Calculated properties

Crystal; Space group; Case; Functional; Remark; Result
OH/H-terminated Ge(100)-(2×1) (one of each per dimer, all OH on the same side of the dimer row); -; O atom (bonded to 2 Ge of the surface) of reacted N2O (split into N2 (with no bond to the surface) and O (on Ge)), 0.78 nm⁻² coverage; PBEsol ΔSCF on r2SCAN+rVV10 geometries; "not checked against measurements; other products may be lower"; core-level O 1s binding-energy shift (relative to O bonded to N in gaseous N2O) -6.85 eV
aqueous cleavage of the Si-H bond of Si(OSiH3)(SiH3)2-H (a cluster model of silicon's native oxide) by HF with H3O⁺; -; associative reaction path, 1 M etchant as a preformed complex, 3 added explicit waters; LC-ωPBE-D3(BJ)/SMD//B3LYP-D4; this method missed its lab check; "Gibbs energy of the reactant complex relative to the separated reactants (25 °C) 31.0 kJ/mol; Gibbs energy of the first transition state relative to the separated reactants (Si-F forms and 2 H transfers, 25 °C) 57.4 kJ/mol; Gibbs energy of the first intermediate relative to the separated reactants (adduct, 25 °C) 51.0 kJ/mol; Gibbs energy of the second transition state relative to the separated reactants (H transfer, 25 °C) 56.9 kJ/mol; Gibbs energy of the second intermediate relative to the separated reactants (adduct, 25 °C) 56.3 kJ/mol; Gibbs energy of the third transition state relative to the separated reactants (Si-H breaks and H transfer, 25 °C) 89.9 kJ/mol"
Si(110) with adsorbed H covering the rest of the surface; -; band of the bend of SiH bonded to three Si (4 modes per cell) beside the reacting site before the step PH3(g) → PH2* + H* (at two bonded surface atoms (bare Ge and bare Ge)), supercell cross-section 1.3 nm²; DFT-PBEsol; -; harmonic wavenumber (intensity-weighted mean) 590 cm-1
amorphous SiO2 surface bearing 1.4 free OH groups per square nanometer; -; "etch step (*O)SiF3 + H2O(g) → *OH + SiF3(OH)(g) (H2O breaking the last Si-O back bond; once the site has reacted with 2 HF), at the Si atom initially coordinated to three F at 1.56, 1.57 and 1.58 Å and one O at 1.59 Å, breaking the 1.59 Å bond, 1.45 nm² supercell"; RPBE//r2SCAN+rVV10; "r2SCAN+rVV10 missed its lab check on barriers; a higher saddle may lie on the way; one patch of a glass that a learned potential made; one site of one small amorphous model; the surface is metastable, as it has a lower form"; "activation barrier (from the adsorbed state) 1.20 eV; transition-state energy (relative to the separated reactants) 1.19 eV; reverse barrier (from the adsorbed products) 1.11 eV"
a-In-Ga-O (cation ratio In:Ga = 3:1); -; "In atom (bonded to 6 O; 3.22 Å from the defect) at an O vacancy (charge +2; the missing O was bonded to 2 In and 1 Ga; nearest metals Ga at 2.0 Å, In at 2.5 Å, In at 3.0 Å, In at 3.2 Å and Ga at 3.4 Å)"; HSE06 on r2SCAN geometries; "such values missed their lab check, which had only other elements; a learned potential made the glass; includes a lasting rearrangement of the glass"; quadrupole coupling C_Q of ¹¹⁵In -179 MHz
the aqueous cleavage of the Sn-O bond of Sn(OH)2F-OSn(OH)3 (a cluster model of SnO2) by acid hydrolysis with H3O⁺; -; 3 further explicit waters, etchant at 1 mol/L, hydrolysis; PBE0-D3(BJ)/SMD//B3LYP-D4; "this method missed its lab check; includes the metal's uptake of water; the metal may hold too few waters; forms with a further bridge, which can be much lower, were left out"; "Gibbs energy of the reactant complex relative to the separated reactants (25 °C) -88.4 kJ/mol; Gibbs energy of the transition state relative to the separated reactants (Sn-O breaks, 25 °C) -40.9 kJ/mol"
gas-phase dissociative electron attachment e⁻ + CoH(cod) → Co(cod)⁻ + H; -; cod: 1,5-cyclooctadiene; PBE0-D3(BJ)//ωB97X-D3(BJ); "not checked against measurements; a ground state's spin is unsure"; thermochemical threshold energy at 0 K 2.46 eV
the reaction SiH2Cl2* → SiHCl2* + H* on Co/Si-terminated CoSi(100) precovered with 3.4 CH2CHCH2 per nm²; -; 1.17 nm² cell; RPBE//rev-vdW-DF2; the layer rearranges into a higher form than its reference, and a lower one may exist; "reverse activation barrier from the separately adsorbed products 0.12 eV; energy of the transition state relative to the gas-phase reactant 0.92 eV; energy of the transition state less that on the clean surface, both relative to the gas 1.32 eV"
monoclinic ZrO2; -; C on the O site neighboring Ge on the Zr site (C_O–Ge_Zr), charge -1, spin 1/2, on the O site with 4 Zr at a mean 2.21 Å, about C1 symmetry, nucleus: Zr with 6 O at 2.07 to 2.29 Å and 1 C at 2.50 Å, 2.5 Å from the atom with the most spin; hybrid DFT (HSE06); "this charge is never the stable one; the isotropic part is numerically unsure by about 3 MHz; the isotropic part lacks core polarization"; "principal ⁹¹Zr hyperfine value (smallest in size) -6.90 MHz; principal ⁹¹Zr hyperfine value (middle in size) -7.14 MHz; principal ⁹¹Zr hyperfine value (largest in size) -13.5 MHz"
a regular Hf-O bond near the interface of amorphous HfO2 on amorphous SiO2 (model 2); -; 0.9 Å into the amorphous HfO2 from interface 1, total charge 0, reaction: among the atoms of Hf-O + H2, a step that breaks Hf-O and H-H and forms Hf-O, Hf-H, Hf-O and O-H; DFT (r2SCAN); "one path at one site in one model; a more direct path may be much lower; may include a change elsewhere in the stack; not checked against measurements"; energy of the transition state relative to the neutral site alone and H2 in the gas 1.86 eV
Ti5Si3; P63/mcm, no. 193; Mn5Si3-type crystal, [10-10] tensile test, cell otherwise free to relax; DFT (r2SCAN); -; "transverse strain (along [-12-10], at 15% tensile strain) -4.0 %; transverse strain (along [-12-10], at 17.5% tensile strain) -4.7 %"
a-InGaZnO4 cooled at a rate of 3 × 10¹² K/s; -; "O atom (bonded to 1 In, 2 Ga and 1 Zn; 2.92 Å from the defect) at an O vacancy (charge +2; the missing O was bonded to 3 Ga; nearest metals Ga at 1.6 Å, Ga at 2.1 Å, Ga at 2.7 Å, Ga at 2.7 Å and In at 3.2 Å)"; DFT (r2SCAN); "not checked against measurements; a learned potential made the glass; includes a lasting rearrangement of the glass; without the cell's charged background, about 0.2 eV higher per unit of positive charge; with the core hole its sign may differ"; "initial-state O 1s binding-energy shift (relative to its element's mean in the defect-free film) -0.20 eV; initial-state O 1s binding-energy shift (relative to the same atom without the defect) -0.12 eV"